First-principles data

- CsCuMgTe2 (I-4m2): r2SCAN+rVV10 density ρ 5.12 g/cm3, energy above the convex hull of competing phases 13 meV per atom, cohesive energy per atom 3.25 eV/atom
- yttrium niobium oxide YNb3O9 (P2_1, #4): r²SCAN density ρ 5.28 g/cm3, energy above the convex hull of competing phases 13 meV per atom, cohesive energy per atom 6.91 eV/atom
- Ba-Rh-Zn compound BaRh2Zn2 (I4/mmm, #139): r²SCAN density ρ 7.91 g/cm3, energy above the convex hull of competing phases 116 meV per atom, cohesive energy per atom 3.48 eV/atom, electronic density of states at the Fermi level N(EF) 0.41 per eV per atom
- Be(HCO3)2 (beryllium bicarbonate) (C2/c, #15): r²SCAN density ρ 1.97 g/cm3, energy above the convex hull of competing phases 3 meV per atom, cohesive energy per atom 5.27 eV/atom